Computed values

r²SCAN+U run on monoclinic Hf2O6Sn in C2/m finished: enthalpy of formation = -3.17 eV/atom
r²SCAN+rVV10 run on GaSn3Bi in P21/m finished: enthalpy of formation = 0.15 eV/atom
DFT-r2SCAN run on monoclinic As2O4Pb in P2_1/c finished: enthalpy of formation = -1.34 eV/atom
optB86b-vdW run on tetragonal AsScTe in P4/nmm finished: enthalpy of formation = -1.03 eV/atom